Simulation summary

Calculations on magnesium tantalum sulfide (Mg₂TaS₃) in P3̄m1 with DFT (LDA) yield a lowest optical phonon at the zone centre (negative if imaginary) of 115.1 cm⁻¹.

Calculations on C₁₄H₁₄N₄O₆ in P1̄ (P = 6 GPa) with evGW@r2SCAN yield a theoretical smallest direct gap of 5.166 eV.

Calculations on Ni3AlSi2 in P4/mmm (at 2.5 GPa) with DFT (PBEsol) yield a theoretical band gap of 0.00 eV.

With hybrid DFT (HSE06), we obtain for Pb₅Se₂S₂Te in Immm (in the Ba₅Se₂S₂Te lattice) a theoretical band gap of 1.08 eV.

Calculations on Rb2Ag3CrO4 in Ibam with DFT (r2SCAN) yield a net magnetic moment of 0.19 μB per atom.

With DFT (r2SCAN), we obtain for YZrCo₂ intermetallic in P4/mmm (remark: doubtful) a net magnetic moment of 0.33 μB per atom.

Calculations on Nb₃TeSe₅ in Cm with rVV10 yield a volume of 23.6 Å³ per atom.

With PET-OMAD-S (machine-learned potential), we obtain for Pt₂HgSn₄ intermetallic in R3̄m (remark: without LO-TO splitting) a highest zone-center phonon frequency of 157 cm⁻¹.

With PET-MAD-S 1.6+D3(BJ) (machine-learned potential), we obtain for cadmium mercury zinc sulfide (Cd₃Hg₂Zn₃S₈) in P3m1 (-1% strain applied along the [0001] axis) a volume of 22.9 Å³ per atom.

Calculations on Ta₂Nb₂CN in P3m1 with hybrid DFT (HSE06) yield a density of states within about 0.2 eV of the Fermi level of 0.309 states/eV per atom.

With HSEsol, we obtain for Gd₃S₂F₄ in I4/mmm (-1.5% strain applied along the [001] axis) a theoretical band gap of 0.00 eV.

With rigid-ion Morse (force field), we obtain for calcium zirconium oxide (Ca₂Zr₃O₈) in C2/m a shear modulus (Hill average) of 43.27 GPa, a Young's modulus (Hill average) of 115.5 GPa, a Poisson's ratio (Hill average) of 0.334, a longitudinal speed of sound in a polycrystal of 6.432 km/s, a transverse speed of sound in a polycrystal of 3.209 km/s and an elastic Debye temperature of 438.1 K.

In experiments on Ti0.5Zr0.5O2 (Pbcn), the refractive index is 2.2 (film, at 500 nm). With DFT (r2SCAN), we obtain for ordered Ti₀.₅Zr₀.₅O₂ in C2/m (+1.5% strain applied along the [001] axis) an onset of strong absorption (10 per μm) of 3.859 eV, a reflectance at 589 nm of 15.38 %, a refractive index at 589 nm of 2.290, an extinction coefficient at 589 nm of 0.000, a refractive index at 193 nm of 2.303 and an extinction coefficient at 193 nm of 1.129.

Calculations on Mo3VS8 in P-6m2 (-1.5% biaxial strain in the (0001) plane) with HSE06+D3(BJ) yield a net magnetic moment of 0.08 μB per atom.

Calculations on Pb₃GeS₃Se in R3m with DFT (PBEsol) yield a volume of 24.6 Å³ per atom.

With SevenNet-0 (machine-learned potential), we obtain for FeAlSi2 in Cmcm a formation energy of -0.43 eV per atom.

With r2SCAN+D3(BJ), we obtain for niobium molybdenum selenide (NbMoSe₄) in P3̄m1 (-2% strain applied along the [112̄0] axis) a lattice constant a of 3.377 Å, a lattice constant c of 25.87 Å, a density of 6.648 g/cm³, a mean distance to the nearest neighbour of 2.551 Å, a shortest distance from Mo to its first shell of neighbours of 2.531 Å and a longest distance from Mo to its first shell of neighbours of 2.550 Å.

Calculations on Lu2Cu2SrPbS6 in Amm2 with optB86b-vdW yield a theoretical smallest direct gap of 1.662 eV.

Calculations on MoBr4 in C2/m (+1.6% uniaxial strain along [001]) with PBEsol+DMFT yield a largest lasting moment of a d shell in the paramagnet of 0.809 μB, a largest instantaneous moment of a d shell of 1.882 μB and a mass enhancement of the quasiparticles of 1.669.

Calculations on indium tin selenide (InSnSe) in R3̄m with r2SCAN+D3(BJ) yield a formation energy of -0.37 eV per atom.

Calculations on lithium hafnium chloride (LiHf₂Cl₆) in P3̄1m with WC+SOC yield a density of states within about 0.2 eV of the Fermi level of 0.780 states/eV per atom.

Calculations on La₃Pt₃InGaSn in Pm (under biaxial strain of -4.5% in the (100) plane, other dimensions fixed) with DFT (PBEsol) yield a density of states within about 0.2 eV of the Fermi level of 0.535 states/eV per atom, an energy relative to the unstrained cell of 78.45 meV/atom and a mean in-plane stress, positive in tension of -14.05 GPa.

With PET-OMat-S (machine-learned potential), we obtain for ordered AlAs₀.₇₅Sb₀.₂₅ in R3m (+1% strain applied along the [0001] axis) a volume of 25.3 Å³ per atom.

Calculations on PbBe2ZnSe4 in Pm with DFT (r2SCAN) yield a density of 5.605 g/cm³, a mean distance to the nearest neighbour of 2.354 Å, a lattice constant a of 6.821 Å, a lattice constant b of 3.849 Å, a lattice constant c of 6.901 Å and a β of the conventional cell of 97.36 °.